HSE gives Al on Si's site next to Zn on Si's site in diamond cubic Si (Fd-3m) (charge 0, spin 1/2, about Cs symmetry, nucleus: Si with 4 Si at 2.35 to 2.36 Å, 3.8 Å from the atom with the most spin, mean of 2 alike) (remark: the cell is far too small for this state; the isotropic part lacks core polarization) a Si-29 contact hyperfine constant of -5.21 MHz and a ²⁹Si anisotropic hyperfine parameter b (with A∥ = a + 2b) of -3.79 MHz. HSE predicts that silicon-site cobalt (Co_Si) in 4H-CSi (4H polytype, charge -1, spin 2, on the hexagonal site of Si, about Cs symmetry, nucleus: Si with 4 C at 1.85 to 1.90 Å, 3.07 Å from the atom with the most spin, mean of 3 alike) (remark: the ground state is unsure; the isotropic part lacks core polarization) has a Si-29 contact hyperfine constant of -4.83 MHz and a ²⁹Si anisotropic hyperfine parameter b (with A∥ = a + 2b) of -0.72 MHz.